Simulation summary

Calculations on Ca3AsBrCl2 in P4/mmm, no. 123 (in the unit cell of Ca3PBrCl2) with BEEF-vdW yield a G_H of 26.11 GPa, a Young's modulus (Voigt–Reuss–Hill average) of 64.51 GPa, a stiffness matrix element C11 of 91.09 GPa, a stiffness matrix element C12 of 12.73 GPa and a stiffness matrix element C13 of 14.61 GPa.
With PBEsol, we obtain for ZnWN2 in P63/mmc, no. 194 a G_H of 117.9 GPa, a Young's modulus (Voigt–Reuss–Hill average) of 310.9 GPa, a stiffness matrix element C11 of 572.1 GPa, a stiffness matrix element C12 of 206.9 GPa and a stiffness matrix element C13 of 137.9 GPa.
Calculations on Cr2TaNbC4 in P2/m, no. 10 with MACE-MPA-0 (machine-learned potential) yield a G_H of 149.6 GPa, a Young's modulus (Voigt–Reuss–Hill average) of 380.2 GPa, a Hill-averaged Poisson ratio of 0.271, an aggregate compressional wave velocity V_P of 7.270 km/s, a S-wave velocity of the polycrystalline material of 4.073 km/s and a Debye temperature derived from elastic moduli of 630.5 K.
Calculations on RbIF in I4/mmm (on the lattice of CsIF) with PBEsol yield a G_H of 3.64 GPa, a Young's modulus (Voigt–Reuss–Hill average) of 9.76 GPa, a Hill-averaged Poisson ratio of 0.341, an aggregate compressional wave velocity V_P of 1.976 km/s, a S-wave velocity of the polycrystalline material of 0.972 km/s and a Debye temperature derived from elastic moduli of 101.0 K.
With MACE-MPA-0 (machine-learned potential), we obtain for SrCaSSe in R3m, no. 160 a G_H of 31.97 GPa, a Young's modulus (Voigt–Reuss–Hill average) of 78.60 GPa, a stiffness matrix element C11 of 89.28 GPa, a stiffness matrix element C12 of 26.73 GPa, a stiffness matrix element C13 of 30.23 GPa and a stiffness matrix element C33 of 82.53 GPa.
With Stillinger-Weber (force field), we obtain for HgCd3S4 in R3m a G_H of 36.66 GPa, a Young's modulus (Voigt–Reuss–Hill average) of 92.07 GPa, a stiffness matrix element C11 of 115.0 GPa, a stiffness matrix element C12 of 38.08 GPa, a stiffness matrix element C13 of 35.14 GPa and a stiffness matrix element C33 of 119.2 GPa.
Calculations on Ni2Ge2TeSe in P21, no. 4 with PET-OMat-S (machine-learned potential) yield a G_H of 40.97 GPa, a Young's modulus (Voigt–Reuss–Hill average) of 107.3 GPa, a Hill-averaged Poisson ratio of 0.310, an aggregate compressional wave velocity V_P of 4.502 km/s, a S-wave velocity of the polycrystalline material of 2.364 km/s and a Debye temperature derived from elastic moduli of 302.0 K.
Calculations on titanium oxydifluoride in P4/mmm, no. 123 with LDA yield a G_H of 75.71 GPa, a Young's modulus (Voigt–Reuss–Hill average) of 195.0 GPa, a stiffness matrix element C11 of 340.8 GPa, a stiffness matrix element C12 of 21.75 GPa and a stiffness matrix element C13 of 31.79 GPa.
Calculations on ordered Al0.5Ga0.5Se in Cm, no. 8 with PET-OMAD-S+D3(BJ) (machine-learned potential) yield a G_H of 20.85 GPa, a Young's modulus (Voigt–Reuss–Hill average) of 52.93 GPa and a Hill-averaged Poisson ratio of 0.270.
Calculations on SnGe5Se5Te in P3m1, no. 156 with PET-MAD-S 1.6 (machine-learned potential) yield a G_H of 20.39 GPa, a Young's modulus (Voigt–Reuss–Hill average) of 49.78 GPa, a stiffness matrix element C11 of 78.56 GPa, a stiffness matrix element C12 of 20.35 GPa, a stiffness matrix element C13 of 23.14 GPa and a stiffness matrix element C33 of 24.52 GPa.
Calculations on hexagonal diamond tin in P63/mmc, no. 194 with GFN1-xTB (tight binding) yield a G_H of 20.65 GPa, a Young's modulus (Voigt–Reuss–Hill average) of 55.35 GPa, a stiffness matrix element C11 of 87.95 GPa, a stiffness matrix element C12 of 46.53 GPa, a stiffness matrix element C13 of 39.13 GPa and a stiffness matrix element C33 of 94.41 GPa. Experiment gives Sn (I41/amd) a shear modulus of 18.4 GPa (cast). Experiment gives Sn (tetragonal (white tin), I41/amd) a Young's modulus of 53 GPa.
Calculations on CsLi2I3 in P-4m2, no. 115 with r2SCAN yield a G_H of 6.98 GPa, a Young's modulus (Voigt–Reuss–Hill average) of 18.03 GPa, a stiffness matrix element C11 of 25.04 GPa, a stiffness matrix element C12 of 6.83 GPa and a stiffness matrix element C13 of 11.42 GPa.
Calculations on AgCu2PTe4 in I-42m, no. 121 with MACE-MPA-0 (machine-learned potential) yield a G_H of 14.64 GPa, a Young's modulus (Voigt–Reuss–Hill average) of 39.73 GPa, a stiffness matrix element C11 of 61.59 GPa, a stiffness matrix element C12 of 40.61 GPa, a stiffness matrix element C13 of 38.52 GPa and a stiffness matrix element C33 of 57.81 GPa.
Calculations on Be2Sn2P3Bi in C2, no. 5 with PET-OMAD-S (machine-learned potential) yield a G_H of 36.44 GPa, a Young's modulus (Voigt–Reuss–Hill average) of 92.34 GPa, a Hill-averaged Poisson ratio of 0.267, an aggregate compressional wave velocity V_P of 4.632 km/s, a S-wave velocity of the polycrystalline material of 2.612 km/s and a Debye temperature derived from elastic moduli of 310.3 K.
Calculations on Zr4Ni7Ge6 in Im-3m with PET-OMat-S (machine-learned potential) yield a G_H of 60.54 GPa, a Young's modulus (Voigt–Reuss–Hill average) of 160.5 GPa, a stiffness matrix element C11 of 225.0 GPa, a stiffness matrix element C12 of 117.8 GPa, a stiffness matrix element C44 of 65.65 GPa and a Hill-averaged Poisson ratio of 0.326.
With MACE-MPA-0 (machine-learned potential), we obtain for BeMgO2 in I-42d a G_H of 74.93 GPa, a Young's modulus (Voigt–Reuss–Hill average) of 192.3 GPa, a stiffness matrix element C11 of 225.2 GPa, a stiffness matrix element C12 of 111.7 GPa, a stiffness matrix element C13 of 124.1 GPa and a stiffness matrix element C33 of 171.5 GPa.